Simulation summary

When AlN (F-43m) is calculated with DFT-r2SCAN, the strongest Raman line efficiency is 45 ×10⁻⁹ per cm per sr and the total Raman efficiency is 45 ×10⁻⁹ per cm per sr.